Task: estimate the r²SCAN result for Ba₁₂V₄O₁₉ (space group C2/m).
Answer: bulk modulus 74 GPa

Q: What does r2SCAN+rVV10 give for Sn₄TeS₃ (space group Pm)?
A: The calculated band gap is 0.60 eV.

Q: What does derived from HSE06, and from the study of self-trapping (r2SCAN, with the carrier's self-interaction removed), with any spin-orbit correction give for CeHf₇O₁₆ (space group P1̄)?
A: The calculated band gap, with any spin-orbit shift, less the depth of the self-trapped electron's level is 2.43 eV.

Task: estimate the r2SCAN+rVV10 result for CdIn₂GeAs₄ (space group I4̄2m).
Answer: shear modulus 30 GPa and Young's modulus 77 GPa

Q: What does r²SCAN give for the (0 0 1) surface plane of Tb₂Ni₂Sn (space group Immm) (no spin)?
A: The work function is 2.30 eV.

Task: estimate the r²SCAN result for the (1 1 0) surface plane of Sc₃AuN (space group Pm3̄m).
Answer: work function 2.81 eV

Task: estimate the r²SCAN result for the (3 1 0) surface plane of Zr₈N₅ (space group C2/m).
Answer: work function 3.31 eV

Task: estimate the the study of a defect (r2SCAN+rVV10, along one configuration coordinate) result for Tl on Zn's site in Zn4Te3Se (space group P-43m).
Answer: width of the defect's emission band at half its height, at 300 K 0.31 eV and defect's Huang-Rhys factor 19.9

Q: What does r²SCAN give for the (110) surface of Ta2Mn (space group I4/mmm) (no spin)?
A: The work function is 4.55 eV.

Task: estimate the r2SCAN+rVV10 result for the (3 1 0) surface plane of CdZn₃S₄ (space group P4̄3m).
Answer: surface energy 0.86 J/m²

Q: What does r2SCAN+rVV10 give for the (1 1 1) surface plane of PdF2-type magnesium fluoride?
A: The ionization potential is 9.42 eV.

Task: estimate the r²SCAN result for the (-111) surface of LuMoO4 (space group P-1).
Answer: surface energy 1.02 J/m²